Relaxed structures from a DFT study of these cases:
- a 2-atom Sb cluster on θ-TaN(0001), with a full layer of NH in the places of the next N
- a single Sb adatom on θ-TaN(0001), with a full layer of NH in the places of the next N
- a 3-atom Sb cluster on θ-TaN(0001), with a full layer of NH in the places of the next N
- a 4-atom Sb cluster on θ-TaN(0001), with a full layer of NH in the places of the next N

They can include metastable forms and reference structures, such as a clean host or a free molecule. Learned potentials proposed many of the starting structures, and made any amorphous part.

A slab (H12N48Sb3Ta48, net moment 2.5 μB), relaxed in r2SCAN+rVV10 with the first 36 atoms held:
111
Lattice="10.1499 0 0 -5.0749 8.79 0 0 0 29.4" pbc="T T F"
Ta 0 0 2
Ta 5.075 0 2
Ta 2.537 1.465 2
Ta 7.612 1.465 2
Ta 0 2.93 2
Ta 5.075 2.93 2
Ta -2.538 4.395 2
Ta 2.537 4.395 2
Ta 0 5.86 2
Ta 5.075 5.86 2
Ta -2.538 7.325 2
Ta 2.537 7.325 2
N 3.383 0 3.44
N 8.458 0 3.44
N 0.846 1.465 3.44
N 5.921 1.465 3.44
N -1.692 2.93 3.44
N 3.383 2.93 3.44
N 0.846 4.395 3.44
N 5.921 4.395 3.44
N -1.692 5.86 3.44
N 3.383 5.86 3.44
N -4.229 7.325 3.44
N 0.846 7.325 3.44
Ta 0 0 4.88
Ta 5.075 0 4.88
Ta 2.537 1.465 4.88
Ta 7.612 1.465 4.88
Ta 0 2.93 4.88
Ta 5.075 2.93 4.88
Ta -2.538 4.395 4.88
Ta 2.537 4.395 4.88
Ta 0 5.86 4.88
Ta 5.075 5.86 4.88
Ta -2.538 7.325 4.88
Ta 2.537 7.325 4.88
N 3.383 0 6.314
N 8.457 0 6.316
N 0.845 1.465 6.315
N 5.921 1.465 6.315
N -1.692 2.93 6.315
N 3.383 2.931 6.316
N 0.846 4.395 6.315
N 5.92 4.395 6.315
N -1.692 5.86 6.315
N 3.383 5.86 6.315
N -4.23 7.325 6.314
N 0.846 7.325 6.315
Ta 0 0 7.768
Ta 5.075 0 7.77
Ta 2.537 1.465 7.768
Ta 7.612 1.465 7.771
Ta 0 2.93 7.77
Ta 5.075 2.93 7.77
Ta -2.537 4.394 7.769
Ta 2.538 4.395 7.771
Ta 0 5.86 7.769
Ta 5.075 5.86 7.77
Ta -2.538 7.325 7.767
Ta 2.537 7.325 7.77
N 3.388 0.001 9.172
N 8.457 0 9.173
N 0.844 1.468 9.171
N 5.918 1.46 9.177
N -1.686 2.93 9.177
N 3.384 2.93 9.174
N 0.843 4.39 9.176
N 5.919 4.4 9.175
N -1.692 5.86 9.169
N 3.389 5.86 9.177
N 0.842 7.329 9.175
N 5.918 7.321 9.173
Ta 10.137 0.004 10.635
Ta 7.618 1.449 10.642
Ta 2.54 1.478 10.635
Ta 0 2.93 10.644
Ta 5.059 2.933 10.642
Ta -2.526 4.407 10.636
Ta 2.549 4.382 10.642
Ta -0.016 5.856 10.636
Ta 5.079 5.859 10.641
Ta -2.531 7.313 10.633
Ta 2.543 7.34 10.642
Ta -0.001 8.786 10.64
N 3.37 0.004 11.857
N 0.851 1.455 11.862
N 5.925 1.477 11.868
N 3.383 2.925 11.868
N 8.443 2.931 11.868
N 0.852 4.409 11.868
N 5.927 4.382 11.863
N -1.695 5.866 11.855
N 3.371 5.862 11.868
N -4.225 7.339 11.857
N 0.854 7.314 11.863
N 3.387 8.788 11.868
H 3.33 0.008 12.875
H 0.884 1.397 12.877
H 5.922 1.486 12.881
H 3.376 2.896 12.879
H 8.421 2.946 12.881
H 0.849 4.435 12.881
H 5.945 4.385 12.878
H -1.708 5.892 12.871
H 3.364 5.869 12.881
H 0.841 7.3 12.878
H -4.21 7.376 12.875
H 3.416 8.78 12.879
Sb 1.651 0.009 15.404
Sb -3.371 6.014 15.37
Sb -1.028 7.367 15.366

A slab (H12N48Sb3Ta48, net moment 1.1 μB), relaxed in RPBE with the first 36 atoms held:
111
Lattice="10.1499 0 0 -5.0749 8.79 0 0 0 29.4" pbc="T T F"
Ta 0 0 2
Ta 5.075 0 2
Ta 2.537 1.465 2
Ta 7.612 1.465 2
Ta 0 2.93 2
Ta 5.075 2.93 2
Ta -2.538 4.395 2
Ta 2.537 4.395 2
Ta 0 5.86 2
Ta 5.075 5.86 2
Ta -2.538 7.325 2
Ta 2.537 7.325 2
N 3.383 0 3.44
N 8.458 0 3.44
N 0.846 1.465 3.44
N 5.921 1.465 3.44
N -1.692 2.93 3.44
N 3.383 2.93 3.44
N 0.846 4.395 3.44
N 5.921 4.395 3.44
N -1.692 5.86 3.44
N 3.383 5.86 3.44
N -4.229 7.325 3.44
N 0.846 7.325 3.44
Ta 0 0 4.88
Ta 5.075 0 4.88
Ta 2.537 1.465 4.88
Ta 7.612 1.465 4.88
Ta 0 2.93 4.88
Ta 5.075 2.93 4.88
Ta -2.538 4.395 4.88
Ta 2.537 4.395 4.88
Ta 0 5.86 4.88
Ta 5.075 5.86 4.88
Ta -2.538 7.325 4.88
Ta 2.537 7.325 4.88
N 3.383 0.001 6.335
N 8.458 0 6.335
N 0.845 1.465 6.335
N 5.921 1.466 6.336
N -1.692 2.93 6.335
N 3.383 2.931 6.336
N 0.846 4.395 6.336
N 5.92 4.395 6.335
N -1.692 5.86 6.335
N 3.383 5.86 6.335
N -4.23 7.325 6.335
N 0.846 7.325 6.335
Ta -0.001 0.001 7.814
Ta 5.075 0.001 7.814
Ta 2.537 1.466 7.814
Ta 7.612 1.465 7.815
Ta 0 2.93 7.815
Ta 5.074 2.93 7.815
Ta -2.538 4.395 7.814
Ta 2.537 4.395 7.815
Ta 0 5.86 7.814
Ta 5.074 5.86 7.814
Ta -2.538 7.325 7.812
Ta 2.537 7.325 7.814
N 3.382 0 9.238
N 8.458 0 9.24
N 0.846 1.465 9.239
N 5.92 1.466 9.24
N -1.692 2.931 9.24
N 3.383 2.931 9.24
N 0.845 4.395 9.24
N 5.921 4.396 9.239
N -1.693 5.861 9.238
N 3.383 5.861 9.24
N -4.229 7.326 9.238
N 0.844 7.326 9.239
Ta 0 0.001 10.724
Ta 5.074 0 10.724
Ta 2.536 1.465 10.724
Ta 7.612 1.466 10.728
Ta -0.001 2.931 10.729
Ta 5.074 2.931 10.728
Ta -2.539 4.397 10.724
Ta 2.537 4.396 10.728
Ta -0.001 5.862 10.724
Ta 5.075 5.861 10.724
Ta -2.538 7.326 10.72
Ta 2.537 7.326 10.729
N 3.383 0.001 11.976
N 8.458 0.001 11.981
N 0.846 1.465 11.979
N 5.92 1.466 11.981
N -1.692 2.932 11.981
N 3.383 2.93 11.981
N 0.844 4.396 11.982
N 5.921 4.396 11.979
N -1.692 5.86 11.975
N 3.383 5.861 11.982
N -4.23 7.326 11.976
N 0.844 7.326 11.979
H 0.854 1.45 12.998
H 5.912 1.459 12.999
H -1.697 2.948 12.999
H 3.381 2.921 12.999
H 0.832 4.409 13
H 5.932 4.412 12.998
H -1.696 5.867 12.994
H 3.392 5.865 13
H -4.218 7.326 12.996
H 0.826 7.325 12.998
H -1.698 8.781 12.995
H 3.392 8.788 12.999
Sb -3.181 5.687 16.338
Sb -0.787 7.131 16.336
Sb -3.229 8.474 16.324

A slab (H12N48Sb3Ta48, net moment 1.8 μB), relaxed in r2SCAN+rVV10 with the first 36 atoms held:
111
Lattice="10.1499 0 0 -5.0749 8.79 0 0 0 29.4" pbc="T T F"
Ta 0 0 2
Ta 5.075 0 2
Ta 2.537 1.465 2
Ta 7.612 1.465 2
Ta 0 2.93 2
Ta 5.075 2.93 2
Ta -2.538 4.395 2
Ta 2.537 4.395 2
Ta 0 5.86 2
Ta 5.075 5.86 2
Ta -2.538 7.325 2
Ta 2.537 7.325 2
N 3.383 0 3.44
N 8.458 0 3.44
N 0.846 1.465 3.44
N 5.921 1.465 3.44
N -1.692 2.93 3.44
N 3.383 2.93 3.44
N 0.846 4.395 3.44
N 5.921 4.395 3.44
N -1.692 5.86 3.44
N 3.383 5.86 3.44
N -4.229 7.325 3.44
N 0.846 7.325 3.44
Ta 0 0 4.88
Ta 5.075 0 4.88
Ta 2.537 1.465 4.88
Ta 7.612 1.465 4.88
Ta 0 2.93 4.88
Ta 5.075 2.93 4.88
Ta -2.538 4.395 4.88
Ta 2.537 4.395 4.88
Ta 0 5.86 4.88
Ta 5.075 5.86 4.88
Ta -2.538 7.325 4.88
Ta 2.537 7.325 4.88
N 3.383 0 6.315
N 8.458 0 6.316
N 0.846 1.465 6.315
N 5.921 1.465 6.315
N -1.692 2.93 6.315
N 3.383 2.93 6.315
N 0.845 4.395 6.314
N 5.921 4.395 6.314
N -1.692 5.86 6.316
N 3.383 5.86 6.314
N -4.229 7.326 6.314
N 0.845 7.325 6.315
Ta 0 0 7.769
Ta 5.075 0 7.771
Ta 2.537 1.464 7.769
Ta 7.612 1.465 7.77
Ta 0 2.93 7.771
Ta 5.075 2.929 7.769
Ta -2.538 4.395 7.769
Ta 2.537 4.395 7.768
Ta 0 5.86 7.769
Ta 5.075 5.86 7.769
Ta -2.538 7.325 7.77
Ta 2.537 7.325 7.768
N 3.389 -0.001 9.175
N 8.458 0 9.171
N 0.843 1.471 9.173
N 5.918 1.459 9.174
N -1.686 2.929 9.175
N 3.383 2.931 9.169
N 0.843 4.389 9.172
N 5.917 4.401 9.171
N -1.693 5.861 9.172
N 3.39 5.859 9.17
N 0.842 7.33 9.173
N 5.917 7.319 9.172
Ta 10.134 0.001 10.636
Ta 2.545 1.478 10.637
Ta 7.62 1.451 10.641
Ta 0.001 2.929 10.644
Ta 5.06 2.93 10.635
Ta -2.53 4.408 10.637
Ta 2.546 4.381 10.634
Ta -0.015 5.86 10.637
Ta 5.075 5.858 10.639
Ta -2.53 7.311 10.639
Ta 2.544 7.339 10.633
Ta 0.001 8.789 10.645
N 3.369 0 11.867
N 0.854 1.451 11.866
N 5.927 1.477 11.867
N 3.387 2.926 11.86
N 8.444 2.931 11.867
N 0.851 4.409 11.861
N 5.929 4.378 11.858
N -1.692 5.858 11.866
N 3.366 5.864 11.851
N -4.223 7.34 11.861
N 0.854 7.309 11.865
N 3.386 8.787 11.865
H 3.345 0.005 12.879
H 0.87 1.436 12.878
H 5.927 1.507 12.879
H 3.39 2.943 12.875
H 8.426 2.939 12.88
H 0.879 4.438 12.876
H 5.922 4.364 12.874
H -1.696 5.854 12.877
H 3.352 5.853 12.868
H -4.234 7.348 12.875
H 0.88 7.277 12.878
H 3.393 8.763 12.877
Sb 2.608 4.372 15.308
Sb 5.053 5.796 15.301
Sb 3.699 5.329 17.614

A slab (H12N48Sb3Ta48, net moment 1.2 μB), relaxed in RPBE with the first 36 atoms held:
111
Lattice="10.1499 0 0 -5.0749 8.79 0 0 0 29.4" pbc="T T F"
Ta 0 0 2
Ta 5.075 0 2
Ta 2.537 1.465 2
Ta 7.612 1.465 2
Ta 0 2.93 2
Ta 5.075 2.93 2
Ta -2.538 4.395 2
Ta 2.537 4.395 2
Ta 0 5.86 2
Ta 5.075 5.86 2
Ta -2.538 7.325 2
Ta 2.537 7.325 2
N 3.383 0 3.44
N 8.458 0 3.44
N 0.846 1.465 3.44
N 5.921 1.465 3.44
N -1.692 2.93 3.44
N 3.383 2.93 3.44
N 0.846 4.395 3.44
N 5.921 4.395 3.44
N -1.692 5.86 3.44
N 3.383 5.86 3.44
N -4.229 7.325 3.44
N 0.846 7.325 3.44
Ta 0 0 4.88
Ta 5.075 0 4.88
Ta 2.537 1.465 4.88
Ta 7.612 1.465 4.88
Ta 0 2.93 4.88
Ta 5.075 2.93 4.88
Ta -2.538 4.395 4.88
Ta 2.537 4.395 4.88
Ta 0 5.86 4.88
Ta 5.075 5.86 4.88
Ta -2.538 7.325 4.88
Ta 2.537 7.325 4.88
N 3.383 0 6.335
N 8.458 0 6.335
N 0.846 1.465 6.335
N 5.921 1.465 6.335
N -1.692 2.93 6.335
N 3.383 2.93 6.335
N 0.845 4.395 6.335
N 5.921 4.395 6.335
N -1.692 5.86 6.335
N 3.383 5.86 6.335
N -4.229 7.325 6.335
N 0.846 7.325 6.335
Ta 0 0 7.814
Ta 5.075 0 7.815
Ta 2.537 1.465 7.814
Ta 7.612 1.465 7.815
Ta -0.001 2.93 7.814
Ta 5.075 2.929 7.814
Ta -2.538 4.395 7.814
Ta 2.537 4.395 7.814
Ta -0.001 5.86 7.814
Ta 5.075 5.86 7.814
Ta -2.537 7.325 7.814
Ta 2.537 7.325 7.814
N 3.383 0 9.24
N 8.458 -0.001 9.24
N 0.846 1.466 9.24
N 5.921 1.465 9.24
N -1.692 2.93 9.24
N 3.383 2.931 9.239
N 0.845 4.395 9.239
N 5.92 4.395 9.239
N -1.692 5.86 9.24
N 3.383 5.86 9.239
N -4.229 7.325 9.239
N 0.846 7.324 9.24
Ta 0.001 0.001 10.725
Ta 2.538 1.466 10.726
Ta 7.613 1.464 10.726
Ta -0.001 2.93 10.726
Ta 5.075 2.929 10.725
Ta 2.536 4.395 10.722
Ta 7.611 4.395 10.726
Ta -0.002 5.86 10.725
Ta 5.075 5.861 10.722
Ta -2.537 7.326 10.726
Ta 2.538 7.324 10.726
Ta 0.001 8.789 10.726
N 3.384 0 11.982
N 0.846 1.466 11.981
N 5.921 1.464 11.981
N -1.692 2.93 11.982
N 3.384 2.931 11.978
N 0.846 4.395 11.979
N 5.919 4.395 11.978
N -1.693 5.86 11.981
N 3.384 5.858 11.977
N -4.23 7.325 11.979
N 0.846 7.324 11.981
N 3.384 8.789 11.981
H 3.382 0.003 13
H 0.848 1.465 12.999
H 5.917 1.471 12.999
H -1.694 2.932 13
H 3.386 2.948 12.996
H 0.86 4.4 12.997
H 5.903 4.401 12.996
H 3.393 5.843 12.995
H -1.694 5.858 12.999
H 0.852 7.317 12.999
H 5.909 7.315 12.996
H 3.386 8.78 12.999
Sb 2.561 4.385 16.172
Sb 5.058 5.84 16.166
Sb 3.679 5.345 18.489

A slab (H12N48Sb4Ta48), relaxed in PBEsol with the first 36 atoms held:
112
Lattice="10.1499 0 0 -5.0749 8.79 0 0 0 29.4" pbc="T T F"
Ta 0 0 2
Ta 5.075 0 2
Ta 2.537 1.465 2
Ta 7.612 1.465 2
Ta 0 2.93 2
Ta 5.075 2.93 2
Ta -2.538 4.395 2
Ta 2.537 4.395 2
Ta 0 5.86 2
Ta 5.075 5.86 2
Ta -2.538 7.325 2
Ta 2.537 7.325 2
N 3.383 0 3.44
N 8.458 0 3.44
N 0.846 1.465 3.44
N 5.921 1.465 3.44
N -1.692 2.93 3.44
N 3.383 2.93 3.44
N 0.846 4.395 3.44
N 5.921 4.395 3.44
N -1.692 5.86 3.44
N 3.383 5.86 3.44
N -4.229 7.325 3.44
N 0.846 7.325 3.44
Ta 0 0 4.88
Ta 5.075 0 4.88
Ta 2.537 1.465 4.88
Ta 7.612 1.465 4.88
Ta 0 2.93 4.88
Ta 5.075 2.93 4.88
Ta -2.538 4.395 4.88
Ta 2.537 4.395 4.88
Ta 0 5.86 4.88
Ta 5.075 5.86 4.88
Ta -2.538 7.325 4.88
Ta 2.537 7.325 4.88
N 3.381 0 6.308
N 8.459 0.001 6.308
N 0.845 1.465 6.309
N 5.921 1.467 6.308
N -1.691 2.931 6.309
N 3.383 2.929 6.309
N 0.846 4.394 6.308
N 5.921 4.395 6.31
N -1.693 5.86 6.308
N 3.384 5.859 6.308
N 0.846 7.325 6.306
N 5.92 7.325 6.309
Ta 0 0 7.759
Ta 5.074 0.001 7.755
Ta 2.537 1.465 7.759
Ta 7.613 1.465 7.757
Ta 0 2.929 7.76
Ta 5.075 2.931 7.759
Ta -2.538 4.395 7.759
Ta 2.538 4.394 7.757
Ta -0.001 5.859 7.755
Ta 5.075 5.86 7.76
Ta -2.538 7.325 7.757
Ta 2.539 7.325 7.755
N 3.386 0 9.152
N 0.845 1.465 9.16
N 5.919 1.463 9.153
N -1.69 2.931 9.157
N 3.384 2.929 9.156
N 0.845 4.396 9.154
N 5.92 4.396 9.161
N -1.691 5.86 9.151
N 3.383 5.861 9.154
N 0.846 7.325 9.151
N 5.919 7.324 9.158
N 3.383 8.789 9.151
Ta 5.074 0.001 10.604
Ta 2.541 1.47 10.618
Ta 7.609 1.459 10.612
Ta -0.002 2.929 10.622
Ta 5.069 2.93 10.62
Ta -2.534 4.391 10.621
Ta 2.534 4.4 10.612
Ta -0.002 5.858 10.603
Ta 5.075 5.861 10.624
Ta -2.529 7.324 10.615
Ta 2.54 7.326 10.603
Ta 5.075 8.786 10.623
N 8.459 0.008 11.83
N 0.848 1.464 11.846
N 5.93 1.47 11.831
N 3.381 2.93 11.842
N 8.456 2.927 11.842
N 0.852 4.397 11.835
N 5.922 4.392 11.846
N -1.703 5.86 11.829
N 3.378 5.855 11.835
N -4.225 7.324 11.843
N 0.846 7.325 11.817
N -1.705 8.788 11.829
H 0.86 7.309 12.849
H 8.392 0.017 12.865
H 5.932 1.396 12.86
H 0.852 1.464 12.867
H 3.377 2.927 12.865
H 8.443 2.915 12.864
H 5.928 4.389 12.868
H 0.878 4.477 12.862
H -1.672 5.898 12.867
H 3.294 5.861 12.863
H -4.207 7.326 12.865
H -1.65 8.769 12.863
Sb 4.549 0.421 15.345
Sb 1.737 5.978 15.26
Sb -0.982 6.471 15.321
Sb 2.188 8.723 15.268

A slab (H12N48Sb4Ta48, net moment 0.1 μB), relaxed in PBEsol with the first 36 atoms held:
112
Lattice="10.1499 0 0 -5.0749 8.79 0 0 0 29.4" pbc="T T F"
Ta 0 0 2
Ta 5.075 0 2
Ta 2.537 1.465 2
Ta 7.612 1.465 2
Ta 0 2.93 2
Ta 5.075 2.93 2
Ta -2.538 4.395 2
Ta 2.537 4.395 2
Ta 0 5.86 2
Ta 5.075 5.86 2
Ta -2.538 7.325 2
Ta 2.537 7.325 2
N 3.383 0 3.44
N 8.458 0 3.44
N 0.846 1.465 3.44
N 5.921 1.465 3.44
N -1.692 2.93 3.44
N 3.383 2.93 3.44
N 0.846 4.395 3.44
N 5.921 4.395 3.44
N -1.692 5.86 3.44
N 3.383 5.86 3.44
N -4.229 7.325 3.44
N 0.846 7.325 3.44
Ta 0 0 4.88
Ta 5.075 0 4.88
Ta 2.537 1.465 4.88
Ta 7.612 1.465 4.88
Ta 0 2.93 4.88
Ta 5.075 2.93 4.88
Ta -2.538 4.395 4.88
Ta 2.537 4.395 4.88
Ta 0 5.86 4.88
Ta 5.075 5.86 4.88
Ta -2.538 7.325 4.88
Ta 2.537 7.325 4.88
N 3.384 0.002 6.308
N 8.457 0 6.308
N 0.846 1.466 6.308
N 5.921 1.465 6.309
N -1.691 2.929 6.309
N 3.383 2.931 6.309
N 0.846 4.395 6.309
N 5.92 4.394 6.308
N -1.691 5.859 6.307
N 3.381 5.86 6.308
N -4.23 7.325 6.306
N 0.846 7.325 6.309
Ta -0.001 0.001 7.756
Ta 5.075 0.001 7.758
Ta 2.537 1.466 7.757
Ta 7.612 1.465 7.76
Ta 0 2.93 7.759
Ta 5.074 2.93 7.759
Ta -2.537 4.394 7.755
Ta 2.536 4.395 7.76
Ta 0 5.86 7.758
Ta 5.073 5.859 7.755
Ta -2.537 7.326 7.754
Ta 2.537 7.325 7.759
N 0.846 1.464 9.153
N 5.921 1.466 9.159
N -1.692 2.93 9.156
N 3.382 2.931 9.159
N 0.845 4.395 9.16
N 5.92 4.396 9.151
N -1.692 5.862 9.151
N 3.384 5.86 9.156
N -4.228 7.324 9.151
N 0.845 7.325 9.155
N -1.692 8.789 9.151
N 3.384 8.789 9.157
Ta 0.001 0 10.606
Ta 2.534 1.46 10.616
Ta 7.612 1.464 10.62
Ta -0.004 2.929 10.623
Ta 5.07 2.931 10.62
Ta -2.54 4.399 10.606
Ta 2.535 4.395 10.623
Ta 0.001 5.867 10.617
Ta 5.073 5.857 10.605
Ta -2.536 7.326 10.603
Ta 2.542 7.324 10.62
Ta 0.002 8.786 10.616
N 3.389 0.01 11.827
N 0.846 1.467 11.834
N 5.92 1.466 11.844
N 3.382 2.928 11.843
N 8.454 2.933 11.84
N 0.839 4.394 11.845
N 5.926 4.388 11.828
N -1.69 5.847 11.824
N 3.384 5.862 11.839
N -4.226 7.321 11.818
N 0.846 7.327 11.843
N 3.387 8.786 11.84
H 0.868 1.416 12.866
H 5.914 1.462 12.865
H 3.377 2.917 12.865
H -1.719 2.977 12.863
H 0.828 4.4 12.867
H 5.981 4.442 12.858
H -1.738 5.864 12.86
H 3.453 5.896 12.868
H 0.809 7.333 12.867
H 5.902 7.316 12.853
H -1.723 8.747 12.862
H 3.428 8.757 12.862
Sb 1.221 0.214 15.244
Sb -3.002 5.221 15.23
Sb 4.796 6.676 15.364
Sb -1.504 7.549 15.361

A slab (H12N48Sb4Ta48), relaxed in PBEsol with the first 36 atoms held:
112
Lattice="10.1499 0 0 -5.0749 8.79 0 0 0 29.4" pbc="T T F"
Ta 0 0 2
Ta 5.075 0 2
Ta 2.537 1.465 2
Ta 7.612 1.465 2
Ta 0 2.93 2
Ta 5.075 2.93 2
Ta -2.538 4.395 2
Ta 2.537 4.395 2
Ta 0 5.86 2
Ta 5.075 5.86 2
Ta -2.538 7.325 2
Ta 2.537 7.325 2
N 3.383 0 3.44
N 8.458 0 3.44
N 0.846 1.465 3.44
N 5.921 1.465 3.44
N -1.692 2.93 3.44
N 3.383 2.93 3.44
N 0.846 4.395 3.44
N 5.921 4.395 3.44
N -1.692 5.86 3.44
N 3.383 5.86 3.44
N -4.229 7.325 3.44
N 0.846 7.325 3.44
Ta 0 0 4.88
Ta 5.075 0 4.88
Ta 2.537 1.465 4.88
Ta 7.612 1.465 4.88
Ta 0 2.93 4.88
Ta 5.075 2.93 4.88
Ta -2.538 4.395 4.88
Ta 2.537 4.395 4.88
Ta 0 5.86 4.88
Ta 5.075 5.86 4.88
Ta -2.538 7.325 4.88
Ta 2.537 7.325 4.88
N 3.383 0 6.308
N 8.458 0 6.309
N 0.846 1.465 6.309
N 5.92 1.465 6.308
N -1.692 2.93 6.308
N 3.383 2.93 6.308
N 0.846 4.395 6.308
N 5.92 4.395 6.308
N -1.692 5.86 6.308
N 3.383 5.86 6.308
N -4.229 7.325 6.308
N 0.846 7.325 6.309
Ta 0 0 7.758
Ta 5.075 0 7.758
Ta 2.537 1.465 7.758
Ta 7.612 1.465 7.758
Ta 0 2.93 7.758
Ta 5.075 2.93 7.758
Ta -2.538 4.395 7.758
Ta 2.537 4.395 7.758
Ta 0 5.86 7.758
Ta 5.075 5.86 7.758
Ta -2.538 7.325 7.758
Ta 2.537 7.325 7.758
N 3.383 0 9.158
N 8.458 0 9.158
N 0.846 1.465 9.158
N 5.921 1.465 9.157
N -1.692 2.93 9.156
N 3.383 2.93 9.158
N 0.846 4.395 9.157
N 5.921 4.395 9.156
N -1.692 5.86 9.156
N 3.383 5.86 9.158
N -4.229 7.325 9.157
N 0.846 7.325 9.158
Ta -0.001 0.001 10.613
Ta 2.537 1.465 10.614
Ta 7.612 1.465 10.613
Ta 0 2.931 10.613
Ta 5.075 2.93 10.613
Ta -2.538 4.395 10.612
Ta 2.538 4.395 10.613
Ta 0 5.859 10.613
Ta 5.075 5.86 10.613
Ta -2.538 7.325 10.613
Ta 2.537 7.325 10.614
Ta -0.001 8.789 10.613
N 3.383 0 11.845
N 8.458 0.001 11.845
N 0.846 1.465 11.845
N 5.92 1.464 11.845
N -1.691 2.929 11.841
N 3.383 2.93 11.845
N 0.847 4.395 11.845
N 5.92 4.395 11.841
N -1.691 5.861 11.841
N 3.383 5.86 11.845
N -4.23 7.326 11.845
N 0.846 7.325 11.845
H 8.459 0.008 12.865
H 0.84 1.47 12.865
H 5.92 1.464 12.867
H -1.69 2.93 12.865
H 3.39 2.934 12.865
H 0.849 4.396 12.867
H 5.92 4.395 12.865
H -1.692 5.863 12.865
H 3.39 5.858 12.865
H -4.229 7.329 12.867
H 0.84 7.323 12.866
H -1.691 8.784 12.865
Sb 6.805 2.98 15.378
Sb -0.913 4.407 15.377
Sb 6.785 5.799 15.375
Sb 7.609 4.398 17.694

A slab (H12N48Sb4Ta48), relaxed in PBEsol with the first 36 atoms held:
112
Lattice="10.1499 0 0 -5.0749 8.79 0 0 0 29.4" pbc="T T F"
Ta 0 0 2
Ta 5.075 0 2
Ta 2.537 1.465 2
Ta 7.612 1.465 2
Ta 0 2.93 2
Ta 5.075 2.93 2
Ta -2.538 4.395 2
Ta 2.537 4.395 2
Ta 0 5.86 2
Ta 5.075 5.86 2
Ta -2.538 7.325 2
Ta 2.537 7.325 2
N 3.383 0 3.44
N 8.458 0 3.44
N 0.846 1.465 3.44
N 5.921 1.465 3.44
N -1.692 2.93 3.44
N 3.383 2.93 3.44
N 0.846 4.395 3.44
N 5.921 4.395 3.44
N -1.692 5.86 3.44
N 3.383 5.86 3.44
N -4.229 7.325 3.44
N 0.846 7.325 3.44
Ta 0 0 4.88
Ta 5.075 0 4.88
Ta 2.537 1.465 4.88
Ta 7.612 1.465 4.88
Ta 0 2.93 4.88
Ta 5.075 2.93 4.88
Ta -2.538 4.395 4.88
Ta 2.537 4.395 4.88
Ta 0 5.86 4.88
Ta 5.075 5.86 4.88
Ta -2.538 7.325 4.88
Ta 2.537 7.325 4.88
N 3.383 0 6.308
N 8.458 0 6.308
N 0.846 1.465 6.308
N 5.921 1.465 6.308
N -1.692 2.93 6.308
N 3.383 2.93 6.308
N 0.846 4.395 6.308
N 5.92 4.395 6.308
N -1.692 5.86 6.308
N 3.383 5.86 6.308
N -4.23 7.325 6.308
N 0.846 7.325 6.308
Ta 0 0 7.758
Ta 5.075 0 7.758
Ta 2.537 1.465 7.758
Ta 7.612 1.465 7.758
Ta 0 2.93 7.758
Ta 5.075 2.93 7.758
Ta -2.538 4.395 7.757
Ta 2.537 4.395 7.758
Ta 0 5.86 7.757
Ta 5.074 5.86 7.758
Ta -2.538 7.325 7.757
Ta 2.537 7.325 7.758
N 3.383 0 9.156
N 8.458 0 9.158
N 0.846 1.465 9.158
N 5.921 1.465 9.158
N -1.692 2.93 9.156
N 3.383 2.93 9.157
N 0.845 4.395 9.156
N 5.921 4.396 9.156
N -1.692 5.86 9.154
N 3.383 5.86 9.158
N -4.229 7.325 9.156
N 0.845 7.325 9.157
Ta 0 0 10.614
Ta 5.075 0 10.614
Ta 2.537 1.465 10.613
Ta 7.612 1.465 10.614
Ta -0.001 2.93 10.614
Ta 5.075 2.93 10.613
Ta -2.538 4.395 10.609
Ta 2.538 4.395 10.613
Ta 0 5.86 10.609
Ta 5.075 5.86 10.614
Ta -2.538 7.326 10.609
Ta 2.537 7.325 10.614
N 3.383 0 11.843
N 8.458 0 11.844
N 0.846 1.465 11.845
N 5.92 1.465 11.845
N -1.693 2.931 11.844
N 3.383 2.93 11.844
N 0.846 4.396 11.843
N 5.921 4.394 11.843
N -1.692 5.861 11.834
N 3.383 5.86 11.845
N -4.228 7.325 11.844
N 0.845 7.324 11.844
H 8.458 0.001 12.865
H 0.846 1.465 12.865
H 5.921 1.466 12.865
H 3.384 2.931 12.864
H 8.443 2.949 12.867
H 0.846 4.414 12.867
H 5.939 4.388 12.867
H -1.693 5.864 12.858
H 3.383 5.86 12.865
H -4.206 7.329 12.867
H 0.835 7.304 12.867
H -1.706 8.778 12.867
Sb -0.751 4.531 15.35
Sb 6.829 5.697 15.373
Sb -1.026 7.338 15.409
Sb -1.7 5.808 17.693
